Calculated properties

harmonic transition-state theory on optB88-vdW//rev-vdW-DF2 run on HCOOH* → COOH* + H* on Ru(10-15) with 1.2 chd per nm², 1.69 nm² cell, chd: 1,3-cyclohexadiene (remark: the same calculation in rev-vdW-DF2 missed its lab check on clean surfaces' barriers; any barrier to entering the layer is left out; the saddle is mainly another motion than the bond's breaking) finished: log10 of the reactive sticking coefficient at 300 °C, neglecting site blocking by the layer = 0.0
PBEsol on r2SCAN geometries run on Rh-for-W substitution in amorphous WN, site average (remark: not checked against measurements; a learned potential made the glass; some hops differ from the host atom's; only 2 sites gave a value; sites were chosen for an easy hop of the host's atom) finished: binding energy of the solute–V_W pair at neighbouring sites (positive = bound) = -0.14 eV
r²SCAN run on InGaZnO4 (amorphous), Ga atom (bonded to 4 O; 2.96 Å from the defect) at an O vacancy with one H 3.5 Å away (charge -1; as H on metal; the missing O was bonded to 3 In and 1 Ga; the metals nearest to the vacant site are In at 1.6 Å, In at 1.8 Å, In at 2.2 Å, Zn at 3.5 Å and Ga at 3.6 Å) (remark: such values missed their lab check; a learned potential made the glass; metals trap two of the electrons, and in HSE06 such forms are almost never as stable as charge +1) finished: nuclear quadrupole coupling constant C_Q of ⁷¹Ga = 21.1 MHz, EFG tensor asymmetry = 0.44
RPBE//rev-vdW-DF2 run on TaI* dissociation to Ta* + I* on Si-precovered (15.7 nm⁻²) Si-terminated TaSi2(10-12), lateral cell area: 1.53 nm² (remark: this method puts whole depositions too far uphill; the surface itself rearranges; the layer rearranges into a lower form than its reference; an adsorbed state may be short-lived; the layer is metastable) finished: reaction energy with each species adsorbed separately = 0.79 eV
PBEsol at r2SCAN's lattice run on wurtzite zinc(II) oxide (P63mc), Mg_Zn-Li_i pair, charge +1, Cs symmetry, local vibrational mode: the 3rd highest of 5, in a phonon gap (remark: its lab check passed, but had no case like this) finished: mode frequency (harmonic) = 303 cm⁻¹
r²SCAN run on polar orthorhombic (Pca21) ZrO2 with V on 3.12% of the cation sites and N on 1.56% of the anion sites, stress-free, one quasi-random Zr31VO63N cell, uniform polarization reversal with oxygen crossing the cation planes, through Pbcm (remark: not checked against measurements) finished: polarization reversal barrier = 139.5 meV per formula unit, end-point energy difference of the switching path (final minus initial) at fixed dopant arrangement = 0.1 meV per formula unit, c-axis spontaneous polarization, half the polarization change on switching = 70.9 μC/cm²
optB86b-vdW on r2SCAN geometries run on nickel disilicide (NiSi2) (Fm-3m), vacancy-assisted titanium migration, Ni-substitutional, in a pair with V_Ni, rich limits at Δμi = 0 or zero vacancy formation energy, whichever is reached first, without other compounds (remark: the same calculation in r2SCAN missed its lab check; an upper bound; diffusion in real samples may be far faster) finished: Ni-rich activation energy for diffusion via equilibrium vacancies = 3.47 eV, Si-rich activation energy for diffusion via equilibrium vacancies = 2.49 eV
r²SCAN run on silicon carbide (SiC) (P63mc), 6H structure, (10-10)[-12-10] shear strain applied, other strain components free to relax (remark: not checked against measurements) finished: critical engineering shear strain at the stress peak = 28 %
binary-encounter-Bethe (BEB) theory on G0W0 levels//ωB97X-D3(BJ) run on gaseous GeCl(NH2), name: amidochlorogermanium (remark: not checked against measurements) finished: total electron impact ionisation cross-section at 12 eV = 0.566 Å², total electron impact ionisation cross-section at 15 eV = 2.13 Å², total electron impact ionisation cross-section at 20 eV = 4.50 Å², total electron impact ionisation cross-section at 30 eV = 7.59 Å², total electron impact ionisation cross-section at 50 eV = 9.79 Å², total electron impact ionisation cross-section at 70 eV = 10.0 Å²
DD-PBE0 run on nitrogen incorporated in place of oxygen in an amorphous In-Ga-O network (In-to-Ga ratio of 1 to 5) (remark: a learned potential made the glass; not checked against measurements, and a related check on crystals missed; the sites that gave a value needn't be typical) finished: width (standard deviation) of the distribution over sites of V_O filling energies (from half a molecule of N2, charge going from +2 to -1, EF = E_CBM) = 1.18 eV
RPBE//rev-vdW-DF2 run on CH3 adlayer on the Al-terminated NiAl (100) facet, lateral cell area: 1.0 nm² (remark: not checked against measurements) finished: average binding energy per adsorbate at 11.0 per nm², with negative meaning bound = -1.43 eV
RPBE at r2SCAN's lattice run on ferroelectric orthorhombic hafnia, Sr_Hf-H_i pair, charge -3, C1 symmetry, local vibrational mode: the highest of 3 finished: mode frequency (harmonic) = 1475 cm⁻¹
r²SCAN run on Ag at the Mo/TaN coincidence phase boundary, (110) plane of Mo against the N-terminated (0001) plane of WC-type TaN, 1 solute per 1.05 nm², 15:14 surface unit cell match, twist angle 0.4°, TaN strain 1.4% and -0.7% (remark: this method missed its lab check; an idealized interface, with no sites tried inside the TaN; the fracture surfaces are metastable) finished: Δ(2γ_int) per solute atom in the Rice-Wang model, solute on the TaN fracture surface (negative = embrittling) = -0.68 eV, solute-induced change in the work of separation per unit area, with the solute left on the TaN fracture surface = -0.10 J/m²
RPBE//r2SCAN+rVV10 run on NH2/NH-terminated a-Si3N4 (4.3 NH2 nm⁻², 4.3 NH nm⁻²), etch step (*N)Si(OH)3 + H2O(g) → *NH + Si(OH)4(g) (H2O breaking the last Si-N back bond; once the site has reacted with 2 H2O), initial coordination shell of the reacting Si: 3 O at 1.63, 1.64 and 1.64 Å plus 1 N at 1.71 Å, scissile bond 1.71 Å, supercell area 1.16 nm² (remark: not checked against measurements; one patch of a glass that a learned potential made; one site of one small amorphous model; the surface is metastable, as it has a lower form) finished: adsorption energy of the pre-reaction complex (negative if exothermic) = -0.14 eV
LAK on r2SCAN geometries run on amorphous In2O3, O atom (neighbours In at 2.11 Å (which has 5 O), In at 2.14 Å (5 O), In at 2.33 Å (6 O), In at 2.39 Å (6 O); 2.53 Å from the defect) at an O vacancy (charge +2; the missing O was bonded to 3 In; nearest metals In at 2.3 Å, In at 2.3 Å, In at 2.6 Å, In at 3.0 Å and In at 3.5 Å) (remark: such values missed their lab check; a learned potential made the glass; includes a lasting rearrangement of the glass) finished: nuclear quadrupole coupling constant C_Q of ¹⁷O = 3.90 MHz, EFG tensor asymmetry = 0.41
ωB97M-V/SMD//B3LYP-D4 run on breaking of the In-O bond by aqueous F⁻ in indium silicate modeled as the cluster In(OH)2(H2O)-OSi(OH)3, plus 3 explicit H2O, etchant conc. 1 M, route beginning with attachment of the incoming group to the metal (remark: this method missed its lab check; includes the metal's uptake of water; the metal may hold too few waters; forms with a further bridge, which can be much lower, were left out) finished: Eel(reactant complex) − Eel(separated reactants) = -112.4 kJ/mol, electronic energy of the first saddle point (In–F bond formation) measured from the separated reactants = -98.1 kJ/mol
LAK on r2SCAN geometries run on Zn2SnO4 (P4122) with Ta on 6.25% of the Zn sites (1.5×10²¹ cm⁻³), periodic array of neutral dopants, site beside 6 O, at the undoped r2SCAN lattice, site symmetry 1, no spin-orbit coupling (remark: not checked against measurements) finished: calculated host bandgap before doping = 2.263 eV
HSE06 ΔSCF on r2SCAN+rVV10 geometries run on α-cristobalite SiO2(101) slab with single (Q3) silanols at a coverage of 4.9 nm⁻², C atom (in C2H7O3Si; bonded to 3 H and Si; one of 2 alike) of the adsorbed product of the step O-SiHMe2* + O3 → O-SiMe2(OOOH)* (earlier: SiH2Me2 binds at O-H and loses H as H2), areal coverage of 0.61 per square nanometer (remark: its lab check passed, but had no case like this; the product may have lower forms) finished: BE(C 1s) relative to E_vac of the surface prior to adsorption (single-line experimental calibration) = 289.76 eV
PBEsol run on Al1 Sc1 (Pm-3m), added Sc atom, on an Al site, having kicked out the Al atom (remark: may depend on the cell's size; it's magnetic in only some functionals) finished: local magnetic moment of the Sc defect atom, positive when parallel to the cell's total moment = 0.00 μB
transition-state theory on r2SCAN+rVV10 with PBEsol's prefactor run on isolated Hf adatom at the B-type step (triangular microfacet) on Pt(111) (remark: this method missed its lab check on barriers; the adatom is metastable, as it's lower once it enters or rearranges the surface; the slab's magnetism may be an artefact; the prefactor is assumed, and may be tenfold off; only a scale, as the barrier is under 3 kT) finished: kex,down per path (T = 25 °C) = 3.2e+11 s⁻¹, kex,down per path (T = 100 °C) = 4.7e+11 s⁻¹, kex,down per path (T = 250 °C) = 7.3e+11 s⁻¹, kex,down per path (T = 400 °C) = 9.4e+11 s⁻¹
HISS run on Ga on Si's site near the interface of Si3N4 on the polar faces of GaN, 5.0 Å into the amorphous Si3N4 from interface 2, the N face, (000-1), of GaN against Si3N4, at a site bonded to 4 N, Fermi level at the VBM of GaN, against α-Ga and Si (remark: one site in one model; a hybrid's energy for a metal is a doubtful reference; not checked against measurements) finished: E_form(q = +1) = -0.07 eV, E_form(q = 0) = 2.16 eV, E_form(q = -1) = 4.67 eV
binary-encounter-Bethe (BEB) theory on G0W0 levels//ωB97X-D3(BJ) run on gaseous ZrO2, name: zirconium dioxide (remark: not checked against measurements) finished: total electron impact ionisation cross-section at 10 eV = 0.0971 Å², total electron impact ionisation cross-section at 12 eV = 0.826 Å², total electron impact ionisation cross-section at 15 eV = 2.31 Å², total electron impact ionisation cross-section at 20 eV = 4.26 Å², total electron impact ionisation cross-section at 30 eV = 6.62 Å², total electron impact ionisation cross-section at 50 eV = 8.65 Å²
r²SCAN run on tungsten carbide (WC) (P-6m2), free-standing (0001) slab, 1.28 nm thick,, 9 atomic planes, W termination on each side, ordered H adsorption on the top surface at 6.8 atoms nm⁻², [11-20] transport at 300 K, from projections onto atom-centered spheres finished: fraction of the ballistic conductance carried by layer 6 from the top (C) = 0.4 %, fraction of the ballistic conductance carried by layer 7 from the top (W) = 9.5 %, fraction of the ballistic conductance carried by layer 8 from the top (C) = 2.9 %, fraction of the ballistic conductance carried by layer 9 from the top (W) = 26.6 %
LAK on r2SCAN geometries run on amorphous Ga-Zn mixed oxide with a molar Ga-to-Zn ratio of 5:1, Ga atom (bonded to 4 O at 1.78 to 1.91 Å), sample 4, generated by quenching, no defect introduced (remark: such values missed their lab check; a learned potential made the glass) finished: nuclear quadrupole coupling constant C_Q of ⁷¹Ga = -22.5 MHz
PBEsol ΔSCF on r2SCAN+rVV10 geometries run on adsorbate-free Al (111) facet, C atom (in CO; bonded to O, and to Al of the surface) of the adsorbed product of the step CoCp(CO)2 → Co(C5H5)(CO)* + CO*, areal coverage of 0.91 per square nanometer (remark: its lab check passed, but had no case like this; the product may have lower forms) finished: C 1s core-level binding energy relative to EF (calibrated against one experimental peak) = 285.75 eV
r2SCAN + T-matrix and Boltzmann transport run on bromellite (beryllia), La_Be, charge state +1, free-carrier scattering neglected, defect concentration 1 × 10²⁰ cm⁻³, T = 300 K, RTA (remark: this method missed its lab check on dopants that give free carriers; the defect's scattering is probably a little low) finished: frequency at which the cumulative κL reaches 50% of its total = 10 THz, phonon MFP Λ at κ_cum/κL = 50% = 30 nm
r²SCAN run on rutile germania (P42/mnm), N_O, total spin moment of 1 μB in the +4 charge state and 0 μB in the +3 charge state, with a metastable structure in the +3 charge state (remark: it has rearranged away from the named sites; the same atoms are lower as another defect; one charge is never the lowest (negative U); one charge would lose its carrier to a band; from an extrapolated curve; such values missed their lab check) finished: energy released on relaxing charge state +4 from the equilibrium geometry of charge state +3 to its own = 1.42 eV, S (q = +4, from the q = +3 geometry) = 32
PBEsol ΔSCF on r2SCAN+rVV10 geometries run on bare AlN(10-10) surface, surface N atom (bonded to 3 Al, and to Si of the adsorbate; 0.1 Å above the adsorbate-free surface's top heavy atom) beside intact adsorbed SiHCl3, areal coverage of 1.08 per square nanometer (remark: its lab check passed, but had no case like this; partly dissociated, with a bond stretched by over 18%; at best metastable, as a reacted form is lower) finished: BE(N 1s) relative to E_vac of the surface prior to adsorption (single-line experimental calibration) = 402.43 eV, binding energy offset of the nitrogen 1s photoemission peak from the substrate's own peak = 1.07 eV
G0W0@ωB97X-D3(BJ)//ωB97X-D3(BJ) run on gaseous GaCl2Br, name: bromodichlorogallium (remark: not checked against measurements) finished: electron binding energy of occupied level 2, numbered downward from the highest with degenerate levels taken together = 12.2 eV, electron binding energy of occupied level 3, numbered downward from the highest with degenerate levels taken together = 12.3 eV, electron binding energy of occupied level 4, numbered downward from the highest with degenerate levels taken together = 12.9 eV, electron binding energy of occupied level 5, numbered downward from the highest with degenerate levels taken together = 13.5 eV, electron binding energy of occupied level 6, numbered downward from the highest with degenerate levels taken together = 13.8 eV, electron binding energy of occupied level 7, numbered downward from the highest with degenerate levels taken together = 16.2 eV
PBE0-D3(BJ)/SMD//B3LYP-D4 run on Si–Br bond scission by OH⁻(aq) in the Si(SiH3)3–Br cluster representing a halogen-etched Si surface, cluster-continuum, 1 added explicit waters, etchant at 1 M, direct pathway without adduct intermediate (remark: this method missed its lab check; the change with temperature is unreliable; rough, as its top isn't a saddle; with so few waters the barrier may be far off) finished: log10(k_Eyring/s⁻¹) per bond at 80 °C with 1 mol/L etchant = 6.7
r2SCAN+rVV10 run on m-ZrO2(-111) carrying 2.3 terminal OH/nm², 2.3 bridging OH/nm² and 2.3 H2O/nm², reaction O-H* + ZnEt2 → O-ZnEt* + C2H6 (first ligand exchange), lateral cell area of 1.33 nm² (remark: other bonds change too) finished: zero-point correction to Ea from the adsorbed state = -0.12 eV, difference in zero-point energy between the transition state and the separated reactants = -0.13 eV, ZPE correction to the reaction energy, separated reactants → separated products = -0.02 eV
harmonic transition-state theory on RPBE//rev-vdW-DF2 run on elementary step CHCHCC(O)CH2CH2CC* + O* → CCHCC(O)CH2CH2CC* + OH* on Ir(100) finished: base-10 logarithm of the per-site forward rate constant in s⁻¹ at 200 °C and unit coverages = 4.1, base-10 logarithm of the per-site forward rate constant in s⁻¹ at 300 °C and unit coverages = 5.6, base-10 logarithm of the per-site forward rate constant in s⁻¹ at 400 °C and unit coverages = 6.7, lg(k_rev/s⁻¹) at 300 °C, site-normalised, unit coverages = 7.1